Calculated properties

[HSE06@PBE] K₂BaMgP₂O₈ [P3̄m1, no. 164]: calculated maximum gap around the Fermi energy = 7.318 eV, calculated electronic gap between occupied and empty levels = 7.318 eV
[DFT (PBEsol)] BaZn₃Ga [I4mm, no. 107]: stiffness matrix element C33 = 70.99 GPa, stiffness matrix element C44 = 32.67 GPa, ν (Hill average) = 0.299, polycrystalline longitudinal sound velocity = 3.688 km s⁻¹, shear sound speed (polycrystalline) = 1.974 km s⁻¹, ΘD (elastic) = 237.4 K
[DFT-LDA] CaTlTeI [R3m], sheet, 1 layer: cleavage energy Ecl = 0.27 J m-2
[r²SCAN+D3(BJ)] Cd₅Zn₃S₆Te₂ [R3m, no. 160], neutral Te monovacancy (site 1 of 2), supercell size: 48 atoms, reference: pure elements (remark: doubtful: it includes the strain energy of another functional's geometry): energy of formation = 1.10 eV
[AM05] ZrAuAl2 [Cmcm], (010) surface, 15.3 Å film (remark: doubtful: it includes the strain energy of another functional's geometry): surface energy = 1.89 J m-2
[HSE06 hybrid DFT] SnGeSi4 [I-4m2], (100) surface, 4.0 Å film, hydrogen-capped: electron affinity (EA) = 2.89 eV
[optB88-vdW] La₅AgS₈ [I4̄, no. 82], neutral S monovacancy (site 2 of 2), supercell size: 28 atoms, reference: pure elements (remark: doubtful: it includes the strain energy of another functional's geometry): energy of formation = 3.79 eV
[DFT (PBEsol)] ZnCd₄S₃Se₂ [Immm, no. 71]: V/N = 19.9 Å^3/atom
[DFT (PBEsol)] HfTi₃Ga₂ [Pmc2₁, no. 26]: average DOS within approximately ±0.4 eV of the Fermi level = 1.165 states/eV per atom
[MS0] MnP-type platinum silicide, Mg replacing Si, 1 in every 16 substituted: average DOS within approximately ±0.4 eV of the Fermi level = 0.221 states/eV per atom
[DFT (PBEsol)] Ba3ScSn2O9 [P-3m1], Ti substituting for Sn, 1 in 6 (remark: doubtful): substitution energy = -4.58 eV
[HSE12s] InSbSe₂ [R3̄m, no. 166], (101̄0) surface, thickness t = 7.2 Å: calculated lowest direct band-gap energy E_dir = 0.786 eV
[HISS] InGa₄PSb₄ [R3m, no. 160], neutral P-on-Sb antisite defect (site 3 of 4), supercell of 30 atoms: average DOS within approximately ±0.4 eV of the Fermi level = 0.029 states/eV per atom
[r²SCAN+rVV10+SOC] ZrAgAl [P6̄m2, no. 187], (112̄0) surface, thickness t = 6.7 Å (remark: doubtful: it includes the strain energy of another functional's geometry): surface energy = 1.90 J m-2
[DFT (PBEsol)] Sc₃Au₂Ga₄ [C2/m, no. 12]: average DOS within approximately ±0.4 eV of the Fermi level = 0.510 states/eV per atom
[HSE06 hybrid DFT] V3PO7 [R3m], (11-20) surface, 4.0 Å film: electron affinity (EA) = 3.23 eV
[DFT-LDA] Hf3ZrS2Se6 [Cm], neutral Se vacancy (site 1 of 4), 36-atom cell: calculated maximum gap around the Fermi energy = 0.794 eV, calculated electronic gap between occupied and empty levels = 0.000 eV
[GAM] RbNaMgCdBi₂ [Pmm2, no. 25]: calculated electronic band gap = 0.00 eV
[HSE06 hybrid DFT] RuCu2Al6 [P-3m1] (remark: doubtful: it includes the strain energy of another functional's geometry): formation energy per atom = -0.25 eV per atom
[DD-RSH-CAM] CdSnSiO₅ [C2/c, no. 15]: calculated maximum gap around the Fermi energy = 5.988 eV, calculated electronic gap between occupied and empty levels = 5.988 eV
[r2SCAN meta-GGA] RuFeIr3 [C2/m], (001) surface, 10.2 Å film (remark: doubtful: it includes the strain energy of another functional's geometry): surface energy = 3.00 J m-2
[r2SCAN meta-GGA] RbInPo [Cmcm], (001) surface, 13.8 Å film: calculated lowest direct band-gap energy E_dir = 0.759 eV
[HSEsol] Zr₂SeS [Imma, no. 74]: calculated electronic band gap = 0.00 eV
[mBEEF] CdHgZn₃Te₅ [Cm, no. 8], neutral Te monovacancy (site 2 of 5), supercell size: 30 atoms, reference: pure elements (remark: doubtful: it includes the strain energy of another functional's geometry): energy of formation = 1.81 eV
[DFT (PBEsol)] CeCrS₃ [Pnma, no. 62], (0 1 0) surface, thickness t = 3.7 Å: E_vac − E_VBM = 4.95 eV
[DFT (PBEsol)] Mg₂GaAl₂ [P2/m, no. 10]: a = 4.544 Å, lattice parameter b = 2.952 Å, unit-cell edge length c = 7.267 Å, ρ = 3.079 g/cc, average nearest-neighbor distance ⟨dNN⟩ = 2.803 Å, conventional unit cell angle β = 107.6 degrees
[r²SCAN+D3(BJ)] ZrSnS₃Se [P3m1, no. 156], Pb replacing Sn (site 1 of 2), 1 in every 6 substituted: calculated maximum gap around the Fermi energy = 0.474 eV, calculated electronic gap between occupied and empty levels = 0.474 eV
[r2SCAN meta-GGA] Ba₆As₄BiSb [P31m, no. 157]: harmonic mean of the directional hole effective masses = 0.688 m_0, Hill-averaged shear modulus GH = 15.45 GPa, polycrystalline Young's modulus (Hill) = 40.10 GPa, mixing energy relative to Ba₃As₂Bi and Ba₃As₂Sb in the P6̄2m structure = 0.446 meV atom⁻¹, ν (Hill average) = 0.297, polycrystalline longitudinal sound velocity = 3.232 km s⁻¹
[r2SCAN meta-GGA] HfTi₂Rh₄In [C2/m, no. 12] (remark: doubtful: the cell and its end members may not have kept one structure): mixing energy relative to Hf₃Rh₄In and Ti₃Rh₄In in the R3̄m structure = 21.87 meV atom⁻¹
[HSE06 hybrid DFT] Sr₃Ni₃Ga₄ [R3m, no. 160], (112̄0) surface, thickness t = 15.4 Å (remark: doubtful: it includes the strain energy of another functional's geometry): surface energy = 1.03 J m-2
[SevenNet-l3i5 (machine-learned potential)] V₃Mo [Cmcm, no. 63]: V/N = 13.9 Å^3/atom
[DD-r²SCANH] Al₃P₂As [P4̄m2, no. 115]: calculated maximum gap around the Fermi energy = 2.425 eV, calculated electronic gap between occupied and empty levels = 2.425 eV